Calculated properties

Mg$_2$MoO$_5$ [C2, #5]
functional: HSE06
calculated smallest direct gap: 4.028 eV

B2SbAs [P3m1]
functional: RPA@r²SCAN
energy relative to the Cm ordering with 44% unlike pairs: 9.581 meV atom⁻¹

Co$_3$Pd$_5$ [P2/m, #10]
functional: vdW-DF2
remark: not the ground state
DOS within ~0.4 eV of E$_F$: 1.543 states/eV per atom
highest spin moment of any atom: 1.736 μ_B

CeIrAl$_4$Ga$_2$ [P4/mmm, #123], at 1.5 GPa
functional: HSE06
calculated E$_g$: 0.00 eV

C8Br8O2Te2 [P-1]
functional: HSE06+D3
mean atomic volume: 25.3 Å3/atom

Ge2S3Se [Pm]
functional: r²SCAN+D3(BJ)
mean atomic volume: 20.4 Å3/atom

ZrS$_2$ (zirconium(IV) sulfide) [Pmmn, #59]
functional: HISS
calculated E$_g$: 1.30 eV
expt.: ZrS2 (P-3m1): band gap 1.68 eV (n-type)

C$_{10}$H$_{12}$P$_2$O$_4$ [P$\bar{1}$, #2]
functional: r²SCAN+D3(BJ)
average electron effective mass: 1.55 mₑ

NbCu2 [Immm]
functional: r²SCAN
DOS within ~0.2 eV of E$_F$: 0.429 states/eV per atom
average Fermi velocity: 4.775 10⁵ m/s

Co$_2$BiAsS$_2$ [P2$_1$, #4], on the lattice of Ir2BiAsS2
functional: mBJ
directional harmonic mean hole mass ⟨1/m$_h$*⟩⁻¹: 0.532 mₑ

HfGeO4 [I41/a], +4.5% shear strain between [110] and [001]
functional: PET-OMAD-S (machine-learned potential)
strain energy: 4.848 meV atom⁻¹
τ: 3.314 GPa

W$_3$CrO$_{12}$ [Cm, #8]
functional: r²SCAN
remark: doubtful
directional harmonic mean hole mass ⟨1/m$_h$*⟩⁻¹: 1.745 mₑ

SnCdSeTe [P21/m]
functional: rev-vdW-DF2
calculated density: 6.292 g/cm³
nearest-neighbor distance averaged over all atoms: 2.830 Å
lattice parameter a: 4.492 Å
cell length b: 4.459 Å
cell parameter along the c axis: 11.53 Å
cell angle beta (conventional cell): 90.11 deg

Co$_3$Si [Pm$\bar{3}$m, #221], spins ferromagnetic
functional: optB86b-vdW
DOS within ~0.4 eV of E$_F$: 1.523 states/eV per atom
spin polarization P close to the Fermi level: -22.96 %
highest spin moment of any atom: 0.329 μ_B

Ta2Ag9Ni [P4/mmm]
functional: EAM (force field)
mean atomic volume: 16.7 Å3/atom

HfPt$_2$S$_3$Se$_3$ [P3m1, #156]
functional: rVV10
remark: doubtful: the gap is so narrow that the bands may be inverted
directional harmonic mean hole mass ⟨1/m$_h$*⟩⁻¹: 0.580 mₑ

AgCu [P4/mmm, #123]
functional: EAM (force field)
remark: doubtful: it relaxed to a cell whose proportions differ from the given one's by over 8%
softest optical mode frequency at q = 0 (negative if unstable): 138.0 cm⁻¹

Ba$_2$PbTiO$_6$ [Fm$\bar{3}$m, #225], +3% biaxial strain in the (001) plane
functional: WC
average electron effective mass: 0.36 mₑ

CaCoRh$_4$P$_2$ [Immm, #71]
functional: r²SCAN
ΔE$_f$: -0.71 eV per atom

Rb$_2$Ag$_2$HfTe$_4$ [C2/m, #12], +2% biaxial strain in the (001) plane
functional: SOGGA
strain energy: 4.534 meV atom⁻¹
direction-averaged in-plane stress σ$_{ip}$ (positive for tension): 1.190 GPa

InMnGaH6 [P312]
functional: PBEsol+DMFT
largest long-lived d-shell local moment in the paramagnetic state: 1.078 μ_B
maximum equal-time d-shell moment: 1.905 μ_B
quasiparticle mass enhancement factor m*/m$_b$: 2.544

NiTi [P31m]
functional: r²SCAN
DOS within ~0.4 eV of E$_F$: 0.923 states/eV per atom
spin polarization P close to the Fermi level: 21.91 %
highest spin moment of any atom: 0.364 μ_B

W$_3$Ti$_2$Si$_2$C$_7$ [R3m, #160]
functional: r²SCAN
ΔE$_f$: 0.08 eV per atom

WMo$_6$ [C2/m, #12], +1.6% biaxial strain in the (001) plane
functional: EAM (force field)
strain energy: 11.22 meV atom⁻¹
direction-averaged in-plane stress σ$_{ip}$ (positive for tension): 7.091 GPa